Compound & Symmetry & Functional & net magnetization [μ_B/atom] \\
\hline
Co3Ni4 & I4/mmm & r2SCAN & 1.2 \\
Fe5Ni6Si & Pmmm & r2SCAN & 1.4 \\